Simulation summary

At the DFT (PBEsol) level, tetragonal Pt2Si ((110) in-plane biaxial strain of +1.2%) shows a lowest optical-branch frequency at the BZ center (negative for an imaginary mode) of 127.5 1/cm. At the PET-MAD-S 1.6 (machine-learned potential) level, tetragonal Li6SnWS8 [P-42m] shows a lowest optical-branch frequency at the BZ center (negative for an imaginary mode) of 22.89 1/cm. At the PET-OMat-S (machine-learned potential) level, RuSnS4 [Cmmm] shows a lowest optical-branch frequency at the BZ center (negative for an imaginary mode) of -185.2 1/cm. According to DFT (PBEsol), tetragonal PbZrO2Se [P4/mmm] has a lowest optical-branch frequency at the BZ center (negative for an imaginary mode) of -191.4 1/cm. At the MACE-MPA-0 (machine-learned potential) level, trigonal Ag5InSbO6 [P312] shows a lowest optical-branch frequency at the BZ center (negative for an imaginary mode) of 36.37 1/cm. At the DFT (PBEsol) level, BaSnO3 [Pm-3m] (on the lattice of SrSnO3) shows a lowest optical-branch frequency at the BZ center (negative for an imaginary mode) of 138.4 1/cm. At the DFT (PBEsol) level, HgZnSSe [P3m1] (+1.6% biaxial strain in the (0001) plane, other dimensions held) shows a lowest optical-branch frequency at the BZ center (negative for an imaginary mode) of 20.71 1/cm. At the PET-OMat-S+D3(BJ) (machine-learned potential) level, a two-dimensional (2D) nanosheet of Mg2H2O3 (under an in-plane biaxial strain of +3%) shows a lowest optical-branch frequency at the BZ center (negative for an imaginary mode) of 137.0 1/cm.